DFT results

- InZr4AlC2 (space group #187): r2SCAN+rVV10 volume 17.8 Å³ per atom